crystal & case & theory & remark & ⁶⁷Zn NQCC (C_Q) [MHz] & EFG asymmetry parameter η \\
\hline
InGaZnO$_{4}$ (amorphous, low density, 5.24 g/cm³) & Zn atom (neighbours O at 1.90, 1.98, 1.99 and 2.20 Å; nearest metal Zn at 3.06 Å; 2.6 Å from the defect) at interstitial H (charge +1; as a hydroxyl; nearest metals Zn at 2.6 Å, In at 2.6 Å, In at 2.7 Å, Zn at 2.9 Å and Zn at 3.1 Å) & HSE06 on r2SCAN geometries & such values missed their lab check; a learned potential made the glass & 29.1 & 0.06 \\